{"compound": "SrZn2O3", "space_group": "Cmc21", "system": "temperature: 300", "method": "DFT-r2SCAN", "lattice thermal conductivity along the c axis at 300 K (BTE, r2SCAN) [W/mK]": 5.44, "increase in κ_L from natural abundance to isotopically pure at 300 K in r2SCAN [%]": 1.2}
{"compound": "CaLaMgTaO6", "space_group": "#4", "system": "temperature: 300", "method": "DFT-r2SCAN", "lattice thermal conductivity along the c axis at 300 K (BTE, r2SCAN) [W/mK]": 3.67}
{"compound": "ZnSiAsP", "space_group": "Cc", "system": "temperature: 300", "method": "DFT-r2SCAN", "lattice thermal conductivity along the c axis at 300 K (BTE, r2SCAN) [W/mK]": 23.33}
{"compound": "Mg3ZnTe4", "space_group": "#121", "system": "temperature: 300", "method": "DFT-r2SCAN", "lattice thermal conductivity along the c axis at 300 K (BTE, r2SCAN) [W/mK]": 12.04, "increase in κ_L from natural abundance to isotopically pure at 300 K in r2SCAN [%]": 3.6}